r2SCAN meta-GGA run on hafnium (Hf) in P63/mmc, No. 194, Os_Hf at the (0001) I2 stacking fault (remark: not checked against measurements; a lower structure may be missing) finished: E_seg at the site nearest the fault plane, negative for binding = 0.017 eV, segregation energy at the lowest-energy site near the fault (negative = bound) = -0.201 eV
PBEsol on r²SCAN geometries run on ZnS in F-43m, Li on Zn's site at the intrinsic stacking fault on (111), charge -1 (remark: not checked against measurements) finished: dopant segregation energy at the site closest to the fault plane, taken from the side of the polar fault with the lower dopant energy, negative values meaning segregation is favored = 0.005 eV, minimum segregation energy over sites near the planar fault, for the side of the polar fault on which the defect has the lower energy, negative if bound to the fault = -0.003 eV
PBEsol on r²SCAN geometries run on hafnium nitride (HfN) in Fm-3m, No. 225, substitutional Ta on the Hf site at the coherent (111) twin boundary with the mirror plane on the cation layer (remark: not checked against measurements; the reference site may not be converged) finished: E_seg at the site nearest the fault plane, negative for binding = -0.138 eV
RPBE on rescaled rev-vdW-DF2 geometries run on Al-terminated NiAl(100) slab with one Ta atom substituted for Al in its uppermost atomic plane (remark: the same calculation in rev-vdW-DF2 missed its lab check on pure metals) finished: segregation energy relative to the equivalent site 5.7 Å below the surface (negative if this site is favored) = 0.08 eV
r2SCAN meta-GGA run on titanium (Ti) in P63/mmc, No. 194, Bi replacing Ti at the peak of the γ-surface path for a 1/3[-12-10] displacement on (10-10) (remark: not checked against measurements; this method probably overstates the magnetism) finished: E_seg at the site nearest the fault plane, negative for binding = -0.243 eV, segregation energy at the lowest-energy site near the fault (negative = bound) = -0.521 eV
RPBE on r²SCAN geometries run on ruthenium (Ru) in P63/mmc, No. 194, platinum on a ruthenium site at a coherent twin boundary (CTB) on (10-11) (remark: not checked against measurements; the reference site may not be converged) finished: segregation energy at the smaller site in the fault plane (negative = bound) = -0.014 eV, segregation energy at the lowest-energy site near the fault (negative = bound) = -0.050 eV
HSE06 on r²SCAN geometries (VASP) run on cadmium selenide (CdSe) in P63mc, No. 186, I_Se at the (0001) I2 stacking fault, in the q = +1 charge state (remark: not checked against measurements; uncertain by about 0.01 eV from the potential step across the fault) finished: dopant segregation energy at the site closest to the fault plane, taken from the side of the polar fault with the lower dopant energy, negative values meaning segregation is favored = 0.012 eV, minimum segregation energy over sites near the planar fault, for the side of the polar fault on which the defect has the lower energy, negative if bound to the fault = -0.004 eV
PBEsol on rescaled r²SCAN geometries (VASP) run on BAs in F-43m, Zn on B's site at the coherent twin boundary on (111), a rotation twin, charge -1 (remark: not checked against measurements; uncertain by about 0.005 eV from the potential step across the fault) finished: dopant segregation energy at the site closest to the fault plane, taken from the side of the polar fault with the lower dopant energy, negative values meaning segregation is favored = -0.087 eV
PBEsol on r²SCAN geometries run on silicon (Si) in P63/mmc, No. 194, substitutional V on the Si site at the I3 (T2) (0001) stacking fault, in the q = +1 charge state (remark: not checked against measurements; the charge may not stay on the guest; the cell has no gap, so the charge may not stay on the guest) finished: E_seg at the site nearest the fault plane, negative for binding = 0.050 eV, segregation energy at the lowest-energy site near the fault (negative = bound) = 0.007 eV
r²SCAN (VASP) run on carbon (C) in Fd-3m, No. 227, O_C at the (111) intrinsic stacking fault, in the q = 0 charge state (remark: not checked against measurements) finished: E_seg at the site nearest the fault plane, negative for binding = -1.045 eV, change in fault energy per 1% of sites, estimated for a dilute random solid solution = -100.8 mJ/m²
r2SCAN meta-GGA run on tantalum (Ta) in Im-3m, No. 229, copper on a tantalum site at a coherent twin boundary (CTB) on (112), after a lateral shift from the ideal structure (remark: not checked against measurements; the reference site may not be converged) finished: E_seg at the site nearest the fault plane, negative for binding = -0.038 eV, segregation energy at the lowest-energy site near the fault (negative = bound) = -0.050 eV
PBEsol on r²SCAN geometries run on gallium antimonide (GaSb) in F-43m, No. 216, beryllium on a gallium site at a coherent twin boundary (CTB) on (111), rotation-type twin, total supercell charge -1 (remark: not checked against measurements) finished: dopant segregation energy at the site closest to the fault plane, taken from the side of the polar fault with the lower dopant energy, negative values meaning segregation is favored = 0.040 eV, minimum segregation energy over sites near the planar fault, for the side of the polar fault on which the defect has the lower energy, negative if bound to the fault = 0.008 eV
RPBE on rescaled r²SCAN geometries (VASP) run on silver (Ag) in Fm-3m, No. 225, zinc on a silver site at a coherent twin boundary (CTB) on (111) (remark: not checked against measurements) finished: E_seg at the site nearest the fault plane, negative for binding = -0.009 eV
r2SCAN meta-GGA run on IrAl in Pm-3m, Ta on Ir's site at the antiphase boundary on (110), with a shift of 1/2[1-11], after sliding sideways from the ideal structure (remark: not checked against measurements; the guest's magnetic state differs between sites) finished: E_seg at the site nearest the fault plane, negative for binding = -1.062 eV
r2SCAN meta-GGA run on platinum (Pt) in Fm-3m, No. 225, V replacing Pt at the peak of the γ-surface path for a 1/6[11-2] displacement on (111) (remark: not checked against measurements; the reference site may not be converged) finished: E_seg at the site nearest the fault plane, negative for binding = 0.039 eV, segregation energy at the lowest-energy site near the fault (negative = bound) = -0.045 eV, change in fault energy per 1% of sites, estimated for a dilute random solid solution = -3.3 mJ/m²
PBEsol on r²SCAN geometries run on osmium (Os) in P63/mmc, No. 194, Ca_Os at the (0001) I2 stacking fault (remark: not checked against measurements; the reference site may not be converged) finished: E_seg at the site nearest the fault plane, negative for binding = -1.087 eV
HSE06 on r²SCAN geometries (VASP) run on aluminum nitride (AlN) in F-43m, No. 216, Na interstitial at the (111) intrinsic stacking fault, in the q = +1 charge state (remark: not checked against measurements; uncertain by about 0.02 eV from the potential step across the fault) finished: minimum segregation energy over sites in the planar fault, for the side of the polar fault on which the defect has the lower energy, negative if bound to the fault = -1.027 eV
BEEF-vdW on rescaled rev-vdW-DF2 geometries run on Cu substituted for one N atom 2.1 Å below the TiN(100) surface (remark: the same calculation in rev-vdW-DF2 missed its lab check on pure metals; reference state: run without spin, though it may be magnetic) finished: segregation energy relative to the equivalent site 4.3 Å below the surface (negative if this site is favored) = 0.08 eV
HSE06 on r²SCAN geometries (VASP) run on SiC in F-43m, interstitial Cu at the intrinsic stacking fault on (111), charge +1 (remark: not checked against measurements; uncertain by about 0.01 eV from the potential step across the fault) finished: minimum segregation energy over sites in the planar fault, for the side of the polar fault on which the defect has the lower energy, negative if bound to the fault = 0.335 eV, minimum segregation energy over sites near the planar fault, for the side of the polar fault on which the defect has the lower energy, negative if bound to the fault = 0.012 eV
r²SCAN+rVV10 on rescaled rev-vdW-DF2 geometries run on Sc in place of one Si atom 2.1 Å below the Sc-terminated ScSi(010) surface, axes c < a < b, Sc relaxes off the site (remark: the same calculation in rev-vdW-DF2 missed its lab check on pure metals; a host atom moved far off its site; reference state: run without spin, though it may be magnetic) finished: segregation energy relative to the equivalent site 5.4 Å below the surface (negative if this site is favored) = -0.33 eV
r²SCAN+rVV10 on rescaled rev-vdW-DF2 geometries run on Al/Rh-terminated RhAl(110) with one Rh atom 0.2 Å below the surface replaced by Ir (remark: the same calculation in rev-vdW-DF2 missed its lab check on pure metals; reference state: run without spin, though it may be magnetic) finished: segregation energy relative to the equivalent site 4.3 Å below the surface (negative if this site is favored) = 0.00 eV
r²SCAN+rVV10 on rescaled rev-vdW-DF2 geometries run on I_Ni in NiSi(010) (Ni/Si-terminated, site depth 3.3 Å), axis convention b < a < c (remark: the same calculation in rev-vdW-DF2 missed its lab check on pure metals; metastable, as a structure with a displaced host atom lies over 1 eV lower; reference state: metastable, as a structure with a displaced host atom lies lower) finished: segregation energy relative to the equivalent site 5.0 Å below the surface (negative if this site is favored) = -0.35 eV
r²SCAN+rVV10 on rescaled rev-vdW-DF2 geometries run on single Ru_Si defect in the first atomic layer of Ti5Si3(0001) (Si/Ti termination) (remark: the same calculation in rev-vdW-DF2 missed its lab check on pure metals; the slab may have a lower magnetic state; reference state: run without spin, though it may be magnetic) finished: segregation energy relative to the equivalent site 5.1 Å below the surface (negative if this site is favored) = -0.43 eV
r²SCAN+rVV10 on rescaled rev-vdW-DF2 geometries run on Zr in place of one Ni atom 0.7 Å below the Ni-terminated δ-Ni2Si(100) surface, axes b < a < c (remark: the same calculation in rev-vdW-DF2 missed its lab check on pure metals; reference state: a whole plane shifted sideways, so it may depend on the slab's size) finished: segregation energy relative to the equivalent site 3.8 Å below the surface (negative if this site is favored) = -0.93 eV
RPBE on r²SCAN geometries run on gold (Au) in Fm-3m, No. 225, Co replacing Au at the peak of the γ-surface path for a 1/6[11-2] displacement on (111) (remark: not checked against measurements) finished: E_seg at the site nearest the fault plane, negative for binding = 0.056 eV, segregation energy at the lowest-energy site near the fault (negative = bound) = 0.002 eV